formula; symmetry; system; method; remark; result
hydroxylated wurtzite ZnO(0001) (5.6 bridging OH/nm²); -; "surface Zn atom (bonded to 4 O; 1.3 Å below the adsorbate-free surface's top heavy atom) beside intact adsorbed trisilylamine, coverage 0.92 per nm²"; r2SCAN ΔSCF on r2SCAN+rVV10 geometries; "its lab check passed, but had no case like this; the slab has an unscreened polarization field; at best metastable, as a reacted form is lower; a bond of the surface opens"; final-state contribution to the Zn 2p3/2 core-level shift relative to the substrate peak 0.19 eV
clean Mo(110) surface; -; band of the Ga-C stretch of CH3 bonded to Ga (one mode per cell) at the reacting site after the step GaMe3 → GaMe2* + Me*, 1.1 nm² cell; PBEsol; the product may have lower forms; ⟨d⟩ of the stretching bonds 1.966 Å
I-Si(100) surface (2×1, 1 I on each dimer atom); -; etch step F2(g) → F (on a further I) + F (on a further I), with none of the surface's bonds parted, and I-I formed (the first reaction of F2 near the Si-Si dimer bond of (*Si)2(*SiI)SiI), 1.18 nm² cell; r2SCAN+rVV10; "not checked against measurements; includes the strain of a crowded layer"; product energy relative to the separated reactants -1.45 eV
aqueous Si-Si bond oxidation reaction Si(OH)3-SiH2F + H2O2 (cluster model of silicon); -; 3 further explicit waters, etchant at 1 mol/L, multistep oxidation; DLPNO-CCSD(T)/CBS//B3LYP-D4 plus ωB97M-V/SMD solvation; this method missed its lab check; "activation free energy at 25 °C (largest rise from the reactants or any earlier minimum) 74.8 kJ/mol; log₁₀(k_TST/s⁻¹) per bond (25 °C, [etchant] = 1 M) -0.3"
bare Ge(111)-(2×2) surface with adatoms; -; "reaction InCl3(g) → InCl2* + Cl* (dissociative adsorption; InCl2 goes to the Ge rest atom and Cl to the Ge adatom) at an adatom and the nearest rest atom (bare Ge and bare Ge), 1.66 nm² cell"; r2SCAN+rVV10; -; "formed In-Ge bond length in the final state (FS) 2.58 Å; formed Cl-Ge bond length in the final state (FS) 2.19 Å"
aqueous Si-O scission with the HF/H3O⁺ pair as the etchant (Si(OH)3-OSi(OSiH3)3 cluster for SiO2); -; 3 further explicit waters, etchant at 1 mol/L, its parts already together, associative path; ωB97M-V/C-PCM//B3LYP-D4; "this method missed its lab check; in ωB97M-V/SMD it lies below a neighboring minimum, so is no barrier from that side"; free energy of the hydrogen-transfer transition state TS2 with respect to the isolated reactants at 25 °C 33.6 kJ/mol
amorphous mixed oxide of indium, gallium and zinc in the atomic proportions 1:3:2; -; "Ga atom (neighbours O at 1.82, 1.86 and 1.90 Å; H at 1.60 Å; nearest metal In at 2.97 Å; 1.6 Å from the defect) at an O vacancy holding one H (charge -1; as H on metal; the missing O was bonded to 2 In, 1 Ga and 1 Zn; nearest metals Ga at 2.1 Å, In at 2.2 Å, Zn at 2.2 Å, In at 2.4 Å and Zn at 3.2 Å)"; HSE06 on r2SCAN geometries; "such values missed their lab check; a learned potential made the glass; it may ionize in a larger cell; metals trap two of the electrons, and in HSE06 such forms are almost never as stable as charge +1"; "NQCC C_Q for Ga-71 -18.4 MHz; EFG asymmetry parameter η 0.52"
C-type scandium(III) oxide; -; zirconium–zirconium complex (Zr_Sc–Zr_Sc), in its lowest form at each charge; HSE06; not checked against measurements; "change in defect formation energy at -1.5% volumetric strain under hydrostatic deformation, charge state 0 102 meV; change in defect formation energy at +1.5% volumetric strain under hydrostatic deformation, charge state 0 -98 meV; change in defect formation energy at -2% biaxial strain in the (001) plane, most favorable orientation, charge state 0 147 meV; change in defect formation energy at +2% biaxial strain in the (001) plane, most favorable orientation, charge state 0 -150 meV; formation enthalpy change of the defect in charge state 0 with uniaxial loading along [110] to -1% strain, preferred orientation 14 meV; formation enthalpy change of the defect in charge state 0 with uniaxial loading along [110] to +1% strain, preferred orientation -49 meV"
amorphous mixed oxide of indium, gallium and zinc in the atomic proportions 1:4:1; -; "In atom (with a share of the trapped electrons; neighbours O at 2.12, 2.20, 2.34 and 2.50 Å; nearest metal Ga at 2.67 Å; 1.83 Å from the defect) at an O vacancy holding one H (charge -1; as H on metal; the missing O was bonded to 1 In, 1 Ga and 1 Zn; nearest metals Ga at 1.5 Å, In at 1.8 Å, Zn at 2.3 Å, In at 3.4 Å and Ga at 3.6 Å)"; r²SCAN; "such values missed their lab check, which had only other elements; a learned potential made the glass; metals trap two of the electrons, and in HSE06 such forms are almost never as stable as charge +1"; "indium-115 quadrupolar coupling C_Q -392 MHz; EFG asymmetry parameter η 0.81"
self-trapped holes (a peroxide at charge +2) in amorphous InGaZnO4 (cooled at 3 K/ps); -; on atoms within a few Å of an O site at the top of the valence band, originally bonded to Ga at 1.86 Å, Zn at 2.01 Å, Ga at 2.08 Å, Zn at 2.16 Å; HISS; "a learned potential made the glass; not checked against measurements, and a related check on crystals missed; a single hole may be bound too weakly; one site in one model; includes a lasting rearrangement of the glass"; "trap depth E_c − E_t (2+/+) 1.54 eV; trap level E_t − E_v (2+/+) 1.94 eV"
hexagonal lanthanum(III) oxide; P-3m1; tin dopant on a lanthanum site, net spin 1 μB at charge -2 and 0 μB at charge -3; r²SCAN; "one charge is never the lowest (negative U); the same atoms are lower as another defect; such energies were too low in their lab check"; E_opt (vertical), electron photoionization to the conduction band from charge -3 1.52 eV
reaction of adsorbed MoO(OH)Br2 with adsorbed hydrogen to form adsorbed MoOBr2 and adsorbed H2O on Mo/Si-terminated tetragonal MoSi2(110); -; -; optB88-vdW//rev-vdW-DF2; "the same calculation in rev-vdW-DF2 missed its lab check; the saddle is only one stage's, and another may be higher; DFT didn't follow the whole path"; energy barrier measured from the isolated adsorbed reactants 1.91 eV
OH-terminated amorphous HfO2 (6.7 OH nm⁻²); -; "C atom (bonded to 3 H and N; one of 8 alike) of intact adsorbed Mo(NMe2)4, coverage 0.84 per nm²"; PBEsol ΔSCF on r2SCAN+rVV10 geometries; "its lab check passed, but had no case like this; one small patch, and a learned potential made the glass; a lower magnetic state wasn't used; at best metastable, as a reacted form is lower"; C 1s binding energy (referenced to the vacuum level of the adsorbate-free surface, calibrated to one measured line) 289.91 eV
In-Ga-O in the amorphous phase (In:Ga at. ratio 2:1); -; "O atom (of a hydroxyl; neighbours Ga at 1.91 Å (which has 5 O), In at 2.32 Å (6 O); H at 0.973 Å; 0.97 Å from the defect) at interstitial H (charge +1; as a hydroxyl; nearest metals Ga at 2.4 Å, In at 2.7 Å, Ga at 2.8 Å, Ga at 3.0 Å and In at 3.2 Å), 1 eV broadening, energy scale calibrated to ZnO's measured peak"; r2SCAN with half a core hole; "such values missed their lab check; a learned potential made the glass"; "photon energy at which the O K-edge absorption cross section first reaches 0.25 Mb 533.76 eV; E_centroid (O K-edge XAS, 528–548 eV) 539.96 eV; energy position of peak 1 of 2 in the O K-edge X-ray absorption near-edge structure 537.9 eV; hν at the 2nd of 2 O K-edge absorption maxima 542.6 eV"
Mg substituting for Hf near the a-HfO2/a-InGaZn4O7 interface; -; 0.7 Å into the amorphous HfO2 from interface 1, at a site bonded to 5 O; HSE06; "one site in one model; a metastable level; not converged with the cell's size; this method missed its lab check"; "thermodynamic transition level ε(-1/-2) relative to the valence band maximum of amorphous InGaZn4O7 1.51 eV; E_c − E(-1/-2), amorphous InGaZn4O7 0.96 eV; thermodynamic transition level ε(-1/-2) relative to the valence band maximum of amorphous HfO2 1.24 eV; E_c − E(-1/-2), amorphous HfO2 4.31 eV"
β-silicon nitride; -; carbon–vacancy complex (C_N–V_N), on the N site with 3 Si neighbours at a mean 1.73 Å and the N site with 3 Si neighbours at a mean 1.74 Å, net spin 0 μB at charge +2 and 1 μB at charge +1, in a metastable form at charge +1; DD-r2SCAN; "one charge is never the lowest (negative U); from an extrapolated curve; such barriers missed their lab check, and real ones can be far lower"; E_b,n (classical, CC diagram, q = +2 before capture) 1.20 eV
yttrium aluminum nitride (YAl3N4); Cm; gold dopant on an aluminum site, an ordered alloy, on the 2a site with 4 N neighbours at a mean 1.96 Å, in the growth that favours it most, with chemical potentials relative to the elements of -0.05 eV for Au and -2.23 eV for Al; r2SCAN with HSE06 band edges; "the host itself is unstable; the chemical potentials are unsure; not checked against measurements"; formation energy with the Fermi level at midgap 3.33 eV
amorphous In-Ga-Zn oxide (In:Ga:Zn = 10:1:1); -; O atom (bonded to 3 In and 1 Zn at 2.00 to 2.21 Å), defect-free, quenched sample 5; LAK on r2SCAN geometries; "such values missed their lab check; a learned potential made the glass"; nuclear quadrupole coupling constant C_Q of ¹⁷O -1.67 MHz
aluminum nitride (AlN); -; hafnium–vacancy complex (Hf_Al–V_N), charge +1, spin 1/2, about Cs symmetry; r2SCAN on HSE06 geometries; -; "total spin population on the Al atoms 0.39 electrons; total spin population on the Hf atoms 0.35 electrons; total spin population on the N atoms 0.26 electrons"
clean Pd(111) surface; -; Mo atom (bonded to 2 O and 2 Cl, and to Pd of the surface) of intact adsorbed MoO2Cl2, coverage 0.95 per nm²; RPBE ΔSCF on r2SCAN+rVV10 geometries; "not checked against measurements; at best metastable, as a reacted form is lower; less sure for a transition metal in a compound"; E_B(Mo 3d5/2) + Φ(adsorbate-free surface) − E_B(Mo 3d5/2, Mo bonded to 2 O and 2 Cl in MoO2Cl2 gas) -4.39 eV
bare Ru(0001) surface; -; ordered monolayer of the carboxylic acid C7H5F9O2 (R-COOH → RCOO* + ½ H2, R = 1H,1H,2H,2H-perfluorohexyl), 2.27 molecules per nm², 1 per cell; r2SCAN+rVV10 on rev-vdW-DF2 geometries; not checked against measurements; "energy change per molecule on reaction of the gas with the uncoated surface (negative if energy is released) -1.91 eV; φ (uncoated substrate) 5.16 eV"
ordered Ga0.25Al0.75P; P-43m; hydrogen interstitial, an ordered alloy; HSE06; -; "shortest H–P separation, defect charge +1 1.43 Å; shortest H–Al separation, defect charge -1 1.96 Å"
an O vacancy near the interface of Al2SiO5 on GaN(0001); -; 2.5 Å into the amorphous Al2SiO5 from interface 2, the N face, (000-1), of GaN against Al2SiO5, at a site bonded to 1 Al + 1 Si; HSE06; "one site in one model; a metastable level; not converged with the cell's size; this method missed its lab check; includes rebonding"; "optical (vertical) defect level for charge +1 → 0, referenced to the valence band edge of GaN 3.69 eV; lattice relaxation energy following the vertical +1 → 0 transition 1.64 eV; optical (vertical) defect level for charge 0 → +1, referenced to the valence band edge of GaN 0.24 eV; lattice relaxation energy following the vertical 0 → +1 transition 1.82 eV; configuration-coordinate difference ΔQ between the +1 and 0 charge states 8.4 amu^½ Å"
a single H adatom on Al(100); -; -; transition-state theory on r2SCAN+rVV10; this method missed its lab check on barriers; "hopping rate per path in the easiest direction at 25 °C 1.4e+09 s⁻¹; hopping rate per path in the easiest direction at 100 °C 1e+10 s⁻¹; hopping rate per path in the easiest direction at 250 °C 1.1e+11 s⁻¹; hopping rate per path in the easiest direction at 400 °C 4.2e+11 s⁻¹"